DFT results

We ran r²SCAN+rVV10 on Zr2BBr2 (space group R-3m) and found that its average in-plane plasma frequency is 4.37 eV.